First-principles data

r2SCAN meta-GGA run on thorium vanadium oxide (ThV2O6) (#12) finished: computed Eg = 0.31 eV
r2SCAN+U run on barium cobalt oxide (BaCo2O4) (#5) finished: computed Eg = 1.38 eV
r2SCAN meta-GGA run on yttrium magnesium ruthenium silicide (Y4Mg2RuSi3) (#71), non-spin-polarized finished: enthalpy of formation = -0.59 eV per atom
DFT (PBE) run on La4Mn3O12 (I4/m) finished: enthalpy of formation = -2.58 eV per atom